Simulation summary

trigonal Co$_{2}$FeSi$_{6}$ [P$\bar{3}$m1, no. 164]; PBEsol; electronic DOS in a window of about ±0.2 eV centered on the Fermi energy 0.520 states/eV per atom
orthorhombic In$_{4}$NP$_{2}$As [Amm2, no. 38], at 8 GPa; RPBE; electronic DOS in a window of about ±0.2 eV centered on the Fermi energy 0.098 states/eV per atom
tetragonal TaTiBa$_{2}$O$_{6}$ [P4/mmm, no. 123]; LDA; electronic DOS in a window of about ±0.2 eV centered on the Fermi energy 0.196 states/eV per atom
InS [Fm-3m]; revPBE+D3(BJ); electronic DOS in a window of about ±0.2 eV centered on the Fermi energy 0.483 states/eV per atom; avg. Fermi velocity v$_{F}$ 7.803 10⁵ m/s
Sn3Zn3As4 [P-42m], at 2 GPa; r²SCAN (remark: doubtful); electronic DOS in a window of about ±0.2 eV centered on the Fermi energy 0.233 states/eV per atom
rhombohedral GaBNSb [R3m, no. 160], at 3 GPa; PBEsol; electronic DOS in a window of about ±0.2 eV centered on the Fermi energy 0.141 states/eV per atom
rhombohedral CoPdOSe [R3m, no. 160], uniaxial [0001] strain of -0.75%; WC; electronic DOS in a window of about ±0.2 eV centered on the Fermi energy 0.622 states/eV per atom; avg. Fermi velocity v$_{F}$ 2.145 10⁵ m/s
tetragonal Al$_{2}$IrRh [P4/mmm, no. 123]; WC; electronic DOS in a window of about ±0.2 eV centered on the Fermi energy 0.319 states/eV per atom; avg. Fermi velocity v$_{F}$ 4.534 10⁵ m/s
Ni2MgGe [Fm-3m]; PBE; electronic DOS in a window of about ±0.2 eV centered on the Fermi energy 0.519 states/eV per atom; avg. Fermi velocity v$_{F}$ 5.921 10⁵ m/s; shear modulus (VRH average) 30.43 GPa; E$_{VRH}$ 84.15 GPa; C$_{11}$ 140.2 GPa; C$_{12}$ 109.2 GPa
monoclinic NiPd$_{3}$Ge$_{4}$ [Pm, no. 6], at 10 GPa; PBE; electronic DOS in a window of about ±0.2 eV centered on the Fermi energy 0.280 states/eV per atom
hexagonal Ni$_{5}$Lu [P6/mmm, no. 191], uniaxial [1$\bar{1}$00] strain of +2%; PBE; electronic DOS in a window of about ±0.2 eV centered on the Fermi energy 1.037 states/eV per atom; spin polarization near the Fermi level -33.39 %; max. atomic spin moment m$_{s}$ 0.374 μ_B; strain energy per atom 3.059 meV per atom; uniaxial stress σ (positive in tension) 3.582 GPa
cubic Al$_{2}$Y [Fd$\bar{3}$m, no. 227], -1% (001) biaxial strain; PBEsol; electronic DOS in a window of about ±0.2 eV centered on the Fermi energy 0.598 states/eV per atom
Co2Pd [Cmcm], no spin; PBEsol; electronic DOS in a window of about ±0.2 eV centered on the Fermi energy 2.857 states/eV per atom; energy difference ΔE relative to the calculation started from ferromagnetic (FM) order 325.3 meV per Co atom
rhombohedral Cu$_{4}$ZrLu$_{2}$Ca [R$\bar{3}$m, no. 166]; PBEsol; electronic DOS in a window of about ±0.2 eV centered on the Fermi energy 0.765 states/eV per atom
Mo [Im-3m]; PBE; electronic DOS in a window of about ±0.2 eV centered on the Fermi energy 0.631 states/eV per atom; avg. Fermi velocity v$_{F}$ 7.775 10⁵ m/s; shear modulus (VRH average) 119.0 GPa; E$_{VRH}$ 309.4 GPa; C$_{11}$ 457.4 GPa; C$_{12}$ 158.3 GPa [expt.: shear modulus = 120 GPa (polycrystal, arc-cast), Young's modulus = 320 GPa (bcc), C11 = 460 GPa (bcc, single crystal, 298 K), C12 = 176 GPa (single crystal, 293 K, ultrasonic)]
MoSi2-type Au2Al [I4/mmm], -2% uniaxial strain along [001]; PBEsol; electronic DOS in a window of about ±0.2 eV centered on the Fermi energy 0.251 states/eV per atom; avg. Fermi velocity v$_{F}$ 11.28 10⁵ m/s; strain energy per atom 2.275 meV per atom; uniaxial stress σ (positive in tension) -1.956 GPa
cubic AlLi [Fd$\bar{3}$m, no. 227], at the lattice parameters of LiGa; AM05; electronic DOS in a window of about ±0.2 eV centered on the Fermi energy 0.176 states/eV per atom; avg. Fermi velocity v$_{F}$ 5.264 10⁵ m/s
TiTaNi4 [F-43m]; PBE; electronic DOS in a window of about ±0.2 eV centered on the Fermi energy 1.344 states/eV per atom; spin polarization near the Fermi level 19.34 %; max. atomic spin moment m$_{s}$ 0.284 μ_B
orthorhombic NbTa$_{2}$Ge$_{6}$ [C222, no. 21]; PBEsol; electronic DOS in a window of about ±0.2 eV centered on the Fermi energy 0.388 states/eV per atom
Nb2CN [Imm2]; LDA; electronic DOS in a window of about ±0.2 eV centered on the Fermi energy 0.516 states/eV per atom; avg. Fermi velocity v$_{F}$ 3.400 10⁵ m/s
tetragonal HgCdO$_{2}$ [P4/mmm, no. 123], uniaxially strained by +2.25% along [100], zero transverse strain; LDA; electronic DOS in a window of about ±0.2 eV centered on the Fermi energy 0.164 states/eV per atom; avg. Fermi velocity v$_{F}$ 3.607 10⁵ m/s
Ag [Im-3m]; PBE; electronic DOS in a window of about ±0.2 eV centered on the Fermi energy 0.288 states/eV per atom; avg. Fermi velocity v$_{F}$ 13.71 10⁵ m/s; C$_{11}$ 84.41 GPa; C$_{12}$ 93.36 GPa; C$_{44}$ 53.99 GPa
tetragonal NiNd2O4 [I4/mmm]; r²SCAN (remark: not the ground state; doubtful); electronic DOS in a window of about ±0.2 eV centered on the Fermi energy 0.274 states/eV per atom; spin polarization near the Fermi level 100 %
trigonal GaCuS$_{2}$ [P3m1, no. 156]; PBE; electronic DOS in a window of about ±0.2 eV centered on the Fermi energy 0.127 states/eV per atom
Ba2CuS3 [P-6], on the lattice of Ba2CuSe3; PBE; electronic DOS in a window of about ±0.2 eV centered on the Fermi energy 0.716 states/eV per atom; spin polarization near the Fermi level -54.68 %; max. atomic spin moment m$_{s}$ 0.345 μ_B
cubic Y$_{4}$PSe$_{3}$ [Pm$\bar{3}$m, no. 221]; PBEsol; electronic DOS in a window of about ±0.2 eV centered on the Fermi energy 0.373 states/eV per atom; shear modulus (VRH average) 48.01 GPa; E$_{VRH}$ 122.5 GPa; C$_{11}$ 224.6 GPa; C$_{12}$ 24.22 GPa; C$_{44}$ 27.89 GPa
rhombohedral NiCoMo$_{4}$ [R$\bar{3}$m, no. 166], at 6 GPa; LDA; electronic DOS in a window of about ±0.2 eV centered on the Fermi energy 1.256 states/eV per atom; max. atomic spin moment m$_{s}$ 0.001 μ_B
hexagonal PtMoSe$_{4}$ [P$\bar{6}$m2, no. 187]; vdW-DF-cx; electronic DOS in a window of about ±0.2 eV centered on the Fermi energy 0.552 states/eV per atom
trigonal In$_{2}$PSb [P3m1, no. 156]; PBE (remark: doubtful); electronic DOS in a window of about ±0.2 eV centered on the Fermi energy 0.052 states/eV per atom
orthorhombic PtIrW$_{2}$ [Pmm2, no. 25]; r²SCAN; electronic DOS in a window of about ±0.2 eV centered on the Fermi energy 0.450 states/eV per atom; avg. Fermi velocity v$_{F}$ 5.825 10⁵ m/s
SnAsGe2 [Pmm2], at 8 GPa; LDA (remark: doubtful); electronic DOS in a window of about ±0.2 eV centered on the Fermi energy 0.350 states/eV per atom
rhombohedral Al$_{7}$Cu [R$\bar{3}$m, no. 166]; PBE; electronic DOS in a window of about ±0.2 eV centered on the Fermi energy 0.373 states/eV per atom